Calculated properties

According to GGA-PBE, orthorhombic CaCu3Zn2 in Cmmm has an E_form of -0.20 eV/atom. At the PET-MAD-S 1.6 (machine-learned potential) level, orthorhombic ordered AgCl0.5Br0.5 in Amm2 shows a volume per atom of 22.2 A^3/atom.